According to DFT-HSE06, KPbBr₃ (space group R-3c, No. 167) has a calculated bandgap energy of 3.02 eV.
At the MACE-MPA-0+D3(BJ) (machine-learned potential) level, In₂TeSe (space group P-6m2, No. 187) shows an enthalpy of formation of -0.38 eV atom⁻¹.